According to optB88-vdW//r2SCAN+rVV10, the reaction Hacac → C5H8O2* (in which its C bonds to the surface's N; Hacac = acetylacetone (enol)) on bare cubic TaN(100), distorted (1.54 nm² cell) (remark: not checked against measurements; a structure isn't fully relaxed; its electronic state is in doubt; the ideal slab's distortion is peculiar to this cell) has a ΔE$_{rxn}$ (separated reactants → adsorbed products) of -2.06 eV.

At the transition-state theory on optB88-vdW//r2SCAN+rVV10 level, the reaction Si-H* + MoCl5 → Si-Cl* + MoHCl4 on H-terminated 4H-SiC(0001) (one H per surface Si atom) (0.98 nm² cell, gas at 10 Pa) (remark: r2SCAN+rVV10 missed its lab check on sticking probabilities; on the hexagonally stacked one of this polytype's two terraces) shows a log10 of net reaction events per site per second at 150 °C, disregarding competing reactions of -12.3, a log10 of net reaction events per site per second at 250 °C, disregarding competing reactions of -10.1, a log10 of net reaction events per site per second at 350 °C, disregarding competing reactions of -8.6 and a log10 of net reaction events per site per second at 450 °C, disregarding competing reactions of -7.5.

According to transition-state theory on rev-vdW-DF2//r2SCAN+rVV10, the reaction [C4H9S]* + Ru(EtCp)(NC4H4) → EtCp* + [C4H9S]Ru(NC4H4) (Ru(EtCp)(NC4H4) = (ethylcyclopentadienyl)(pyrrolyl)ruthenium) at a full inhibitor layer of butanethiol (bound by BuSH → C4H9S* + ½ H2; 5.6 per nm²), less one molecule per cell, on clean TiN(100) (1.78 nm² cell, gas at 10 Pa) (remark: not checked against measurements; from a constrained structure, not a true saddle; its electronic state is in doubt; the reference layer relaxed to a lower form; with estimated vibrations) has a log10[k(250 °C)/s⁻¹] for the adsorbed precursor state reacting of -31.1.

At the transition-state theory on HSE06-D3(BJ)//r2SCAN+rVV10 level, tetrakis(tert-butoxo)hafnium adsorbed on pristine amorphous HfO$_{2}$ (1.19 nm² cell) (remark: not checked against measurements; crowded by its periodic images; one patch of a glass that a learned potential made) shows an Arrhenius parameter E$_{a}$ of molecular desorption at 250 °C of 3.77 eV, a log10 of the rate coefficient for molecular desorption in s⁻¹ at 150 °C of -21.1, a log10 of the rate coefficient for molecular desorption in s⁻¹ at 250 °C of -12.5, a log10 of the rate coefficient for molecular desorption in s⁻¹ at 350 °C of -6.7 and a log10 of the rate coefficient for molecular desorption in s⁻¹ at 450 °C of -2.5.

At the ωB97M-V//r2SCAN+rVV10 level, the reaction [C4H9O3P]H* + HfCl4 → [C4H9O3P]HfCl3* + HCl at a full inhibitor layer of butylphosphonic acid (bound by BuPO3H2 + OH* → PC4H10O3* + H2O; 1.4 per nm²), less one molecule per cell, on W native oxide, modeled as a-WO$_{3}$ with 4.1 OH/nm² (1.46 nm² cell) (remark: not checked against measurements; one patch of a glass that a learned potential made) shows a transition-state energy referenced to the reactants at infinite separation of -0.77 eV, a surface reaction barrier starting from the adsorbed state of 0.47 eV, a ΔE$_{rxn}$ (separated reactants → adsorbed products) of -1.04 eV and a reaction energy from the separated reactants to the separated products of -0.66 eV.

According to r2SCAN+rVV10, the reaction Ru(EtCp)2 → C14H17Ru* + H* (by C-H scission; Ru(EtCp)2 = bis(ethylcyclopentadienyl)ruthenium) at a full inhibitor layer of (diethylamino)trimethylsilane (bound by SiMe3(NEt2) → SiC7H18N* + ½ H2; 1.9 per nm²) on clean (0001) surface of ruthenium (1.57 nm² cell) (remark: the inhibitors move aside, over an unknown barrier) has a Bader net atomic charge of the reacting Ru at the saddle point of 0.07 e, a Bader net atomic charge of the reacting C at the saddle point of -0.17 e and a Bader net atomic charge of the reacting H at the saddle point of -0.04 e.

According to optB88-vdW//r2SCAN+rVV10, H2O adsorbed on a full inhibitor layer of pyridine (bound by pyridine → C5H4N* + H*; 2.0 per nm²) on model native oxide of Mo: a-MoO$_{3}$, 4.1 OH nm⁻² (1.46 nm² cell) (remark: r2SCAN+rVV10 missed its lab check on layers' densities and losses; a structure isn't fully relaxed; its electronic state is in doubt; one patch of a glass that a learned potential made) has an adsorption energy of the intact molecule, negative when bound of -0.52 eV.

According to transition-state theory on optB88-vdW//r2SCAN+rVV10, the reaction Co(CO)3(NO) → O* + C3CoNO3* on clean (111) surface of copper (0.88 nm² cell, gas at 10 Pa) (remark: r2SCAN+rVV10 missed its lab check on sticking probabilities) has a log10[k(250 °C)/s⁻¹] for the adsorbed precursor state reacting of 6.5, a log10 k$_{r}$ (reverse reaction, k$_{r}$ in s⁻¹) at 250 °C of -0.4 and a log10(r$_{fwd}$ / s⁻¹) per site at 250 °C, reverse reaction neglected of -2.8.

At the optB88-vdW//r2SCAN+rVV10 level, the reaction [C7H5O2]* + Ru(tmm)(CO)3 → [C7H5O2]Ru(tmm)(CO)2* + CO (Ru(tmm)(CO)3 = tricarbonyl(trimethylenemethane)ruthenium) at a full inhibitor layer of benzoic acid (bound by PhCOOH + OH* → C7H5O2* + H2O; 3.4 per nm²) on amorphous SiO2 with 4.1 OH per nm² (1.45 nm² cell) (remark: not checked against measurements; one patch of a glass that a learned potential made; the slab has a lower form) shows a transition-state energy referenced to the reactants at infinite separation of 1.10 eV, a surface reaction barrier starting from the adsorbed state of 1.89 eV, a ΔE$_{rxn}$ (separated reactants → adsorbed products) of 0.68 eV and a reaction energy from the separated reactants to the separated products of 0.90 eV.

According to transition-state theory on optB88-vdW//r2SCAN+rVV10, Mo(C6H6)2 adsorbed on wurtzite-structure (B4) CoO(0001) with 5.7 bridging OH per nm², standing in for the native oxide of cobalt (1.40 nm² cell) (remark: not checked against measurements; a structure isn't fully relaxed; this method nearly closes the oxide's gap) has an Arrhenius parameter E$_{a}$ of molecular desorption at 250 °C of 0.76 eV, a log10 of the rate coefficient for molecular desorption in s⁻¹ at 150 °C of 7.4, a log10 of the rate coefficient for molecular desorption in s⁻¹ at 250 °C of 9.2, a log10 of the rate coefficient for molecular desorption in s⁻¹ at 350 °C of 10.4 and a log10 of the rate coefficient for molecular desorption in s⁻¹ at 450 °C of 11.2.

At the transition-state theory on rev-vdW-DF2//r2SCAN+rVV10 level, the reaction Hf(MeCp)2Me2 → Hf(MeCp)Me2* + MeCp* (Hf(MeCp)2Me2 = dimethylbis(methylcyclopentadienyl)hafnium) at a full inhibitor layer of acetylacetone (enol) (bound by Hacac → C5H7O2* + ½ H2; 2.7 per nm²) on clean (110) surface of tungsten (1.48 nm² cell, gas at 10 Pa) (remark: not checked against measurements; from a constrained structure, not a true saddle; the inhibitors move aside, over an unknown barrier; with estimated vibrations) shows a log10[k(250 °C)/s⁻¹] for the adsorbed precursor state reacting of -57.3.

According to ωB97M-V//r2SCAN+rVV10, tricarbonyl(2,3-dimethylbutadiene)ruthenium adsorbed on Si(100)-(2×1), with one NH2 and one H on each dimer, and every NH2 on the same side of the row (1.18 nm² cell) (remark: not checked against measurements) has an adsorption energy of the intact molecule, negative when bound of -0.66 eV.

According to r2SCAN+rVV10, the reaction C2H5O* → C2H5* + O* at a full inhibitor layer of ethanol (bound by EtOH → C2H5O* + ½ H2; 5.4 per nm²) on clean (0001) surface of cobalt (1.47 nm² cell) (remark: this method missed its lab check on layers' densities and losses) has an E$_{a}$ of 1.45 eV.

According to transition-state theory on optB88-vdW//r2SCAN+rVV10, the reaction N-H* + MoCl5 → N-MoCl4* + HCl at a full inhibitor layer of phenol (bound by phenol → C6H5O* + H*; 1.7 per nm²), less one molecule per cell, on amorphous Si$_{3}$N$_{4}$ with 4.3 NH$_{2}$ and 4.3 NH per 100 Å² of surface (1.16 nm² cell, gas at 10 Pa) (remark: not checked against measurements; its edge-sharing tetrahedra may be unusually reactive; one patch of a glass that a learned potential made; the slab has a lower form; with estimated vibrations) has a log10 k$_{r}$ (reverse reaction, k$_{r}$ in s⁻¹) at 400 °C of 9.5 and a log10 of the reaction probability at 400 °C of 0.0.

According to rev-vdW-DF2//r2SCAN+rVV10, the reaction [C4H9S]* + MoO2Cl2 → Cl* + [C4H9S]MoO2Cl at a full inhibitor layer of butanethiol (bound by BuSH → C4H9S* + ½ H2; 5.7 per nm²) on bare Ir(111) (1.59 nm² cell) (remark: not checked against measurements) has a reaction energy from the separated reactants to the separated products of 2.32 eV.

According to transition-state theory on optB88-vdW//r2SCAN+rVV10, the reaction [C2H5O]* + Mo(NtBu)2(NMe2)2 → NMe2* + [C2H5O]Mo(NtBu)2(NMe2) (Mo(NtBu)2(NMe2)2 = bis(tert-butylimido)bis(dimethylamido)molybdenum) at a full inhibitor layer of ethanol (bound by EtOH + OH* → C2H5O* + H2O; 5.4 per nm²), less one molecule per cell, on amorphous Al2O3 with 7.2 OH per nm² (1.11 nm² cell, gas at 10 Pa) (remark: not checked against measurements; crowded by its periodic images; from a constrained structure, not a true saddle; one patch of a glass that a learned potential made; the constraint may raise the top; the slab has a lower form; with estimated vibrations) has a log10[k(250 °C)/s⁻¹] for the adsorbed precursor state reacting of -7.8.

At the r2SCAN+rVV10 level, the reaction Ru(acac)2(CO)2 → Ru(acac)(CO)2* + acac* (Ru(acac)2(CO)2 = bis(acetylacetonato)dicarbonylruthenium) on hydroxylated m-ZrO$_{2}$($\bar{1}$11) slab carrying 4.5 bridging OH per nm² (1.33 nm² cell) shows a Bader net atomic charge of the reacting Zr at the saddle point of 2.65 e and a Bader net atomic charge of the reacting Ru at the saddle point of 1.35 e.

According to transition-state theory on r2SCAN+rVV10, the reaction Ru(dmpd)2 → Ru(dmpd)* + dmpd* (Ru(dmpd)2 = bis(2,4-dimethylpentadienyl)ruthenium) on clean (111) surface of platinum (1.07 nm² cell, gas at 10 Pa) (remark: this method missed its lab check on sticking probabilities; a higher saddle may lie on the way; an unconfirmed saddle; crowded by its periodic images; its electronic state is in doubt; the adsorbed molecule has a nearly broken bond; with estimated vibrations) has a log10 of net reaction events per site per second at 150 °C, disregarding competing reactions of -7.3, a log10 of net reaction events per site per second at 250 °C, disregarding competing reactions of -3.3, a log10 of net reaction events per site per second at 350 °C, disregarding competing reactions of -0.5 and a log10 of net reaction events per site per second at 450 °C, disregarding competing reactions of 1.5.

According to rev-vdW-DF2//r2SCAN+rVV10, the reaction Si2H6 → SiH3* + SiH3* on clean Ge(100)-p(2×2) with buckled dimers (1.28 nm² cell) (remark: not checked against measurements) has a ΔE$_{rxn}$ (separated reactants → adsorbed products) of -1.42 eV.